Computed values

An H atom (neighbours In at 1.90 Å (which has 3 O), In at 2.00 Å (5 O); nearest O at 2.80 and 2.85 Å) at an O vacancy holding one H (charge 0; as H on metal; the missing O was bonded to 3 In; nearest metals In at 1.8 Å, In at 2.3 Å, In at 2.3 Å, Zn at 3.1 Å and In at 3.5 Å) in amorphous In-Zn mixed oxide with a molar In-to-Zn ratio of 2:1 was studied in LAK on r²SCAN geometries (remark: not checked against measurements; a learned potential made the glass; it may ionize in a larger cell; this form is never the stable one in HSE06), where its A_iso(¹H) equals 211 MHz, its ¹H A-tensor principal value (smallest by absolute value) equals 206 MHz, its ¹H hyperfine interaction along the principal axis of second-strongest coupling equals 207 MHz and its ¹H hyperfine coupling tensor principal component (largest in magnitude) equals 220 MHz.

Within r2SCAN, an H atom (neighbours In at 1.89 Å (which has 4 O), In at 1.99 Å (5 O); nearest O at 2.59 and 2.83 Å) at an O vacancy holding one H (charge 0; as H on metal; the missing O was bonded to 2 In and 1 Ga; nearest metals Ga at 2.0 Å, In at 2.0 Å, In at 2.1 Å, In at 3.7 Å and Ga at 3.7 Å) in amorphous In-Ga mixed oxide with a molar In-to-Ga ratio of 1:1 (remark: not checked against measurements; a learned potential made the glass; it may ionize in a larger cell; this form is never the stable one in HSE06) is found to have an A_iso(¹H) of 127 MHz, a ¹H A-tensor principal value (smallest by absolute value) of 124 MHz, a ¹H hyperfine interaction along the principal axis of second-strongest coupling of 125 MHz and a ¹H hyperfine coupling tensor principal component (largest in magnitude) of 133 MHz.

Within LAK on r²SCAN geometries, an H atom (neighbours Zn at 1.75 Å (which has 2 O), In at 1.90 Å (3 O); nearest O at 2.53 and 2.93 Å) at an O vacancy holding one H (charge 0; as H on metal; the missing O was bonded to 2 In, 1 Ga and 1 Zn; nearest metals Zn at 1.7 Å, Ga at 1.9 Å, In at 2.3 Å, In at 2.6 Å and In at 3.9 Å) in amorphous InGaZnO4 of low density (5.24 g/cm³) (remark: not checked against measurements; a learned potential made the glass; this form is never the stable one in HSE06) is found to have an A_iso(¹H) of 114 MHz, a ¹H A-tensor principal value (smallest by absolute value) of 107 MHz, a ¹H hyperfine interaction along the principal axis of second-strongest coupling of 108 MHz and a ¹H hyperfine coupling tensor principal component (largest in magnitude) of 128 MHz.

An H atom (neighbours Ga at 1.70 Å (which has 5 O), Ga at 1.77 Å (5 O); nearest O at 2.20 and 2.30 Å) at an O vacancy with one H 3.7 Å away (charge 0; as H on metal; the missing O was bonded to 3 Ga; the metals nearest to the vacant site are Ga at 1.5 Å, Zn at 2.1 Å, Ga at 2.6 Å, Ga at 3.1 Å and In at 4.0 Å) in amorphous In-Ga-Zn oxide (In:Ga:Zn = 1:4:1) was studied in HSE06 on r²SCAN geometries (remark: not checked against measurements; a learned potential made the glass; this form is never the stable one in HSE06), where its A_iso(¹H) equals 8.8 MHz, its ¹H A-tensor principal value (smallest by absolute value) equals 7.1 MHz, its ¹H hyperfine interaction along the principal axis of second-strongest coupling equals 8.2 MHz and its ¹H hyperfine coupling tensor principal component (largest in magnitude) equals 11.3 MHz.

Within r2SCAN, an H atom (no metal; nearest O at 2.42 and 2.93 Å; H at 0.748 Å) at an O vacancy with two H 2.4 and 2.7 Å away (charge +1; as H2; the missing O was bonded to 1 In, 1 Ga and 1 Zn; the metals nearest to the vacant site are Ga at 2.0 Å, Zn at 2.0 Å, In at 2.9 Å, Ga at 3.1 Å and Ga at 3.2 Å) in amorphous mixed oxide of indium, gallium and zinc in the atomic proportions 1:2:1 (remark: not checked against measurements; a learned potential made the glass; this form is never the stable one in HSE06) is found to have an A_iso(¹H) of 4.6 MHz, a ¹H A-tensor principal value (smallest by absolute value) of -1.3 MHz, a ¹H hyperfine interaction along the principal axis of second-strongest coupling of 1.7 MHz and a ¹H hyperfine coupling tensor principal component (largest in magnitude) of 13.4 MHz.

An H atom (neighbours Zn at 1.76 Å (which has 4 O), In at 1.86 Å (4 O), In at 2.38 Å (5 O); nearest O at 2.43 and 2.46 Å) at an O vacancy with one H 2.7 Å away (charge 0; as H on metal; the missing O was bonded to 1 In and 3 Zn; the metals nearest to the vacant site are Zn at 1.8 Å, Zn at 1.9 Å, Zn at 1.9 Å, In at 2.6 Å and In at 2.9 Å) in amorphous In-Zn mixed oxide with a molar In-to-Zn ratio of 1:2 was studied in r2SCAN (remark: not checked against measurements; a learned potential made the glass; it may ionize in a larger cell; this form is never the stable one in HSE06), where its A_iso(¹H) equals 42 MHz, its ¹H A-tensor principal value (smallest by absolute value) equals 40.6 MHz, its ¹H hyperfine interaction along the principal axis of second-strongest coupling equals 40.8 MHz and its ¹H hyperfine coupling tensor principal component (largest in magnitude) equals 44.8 MHz.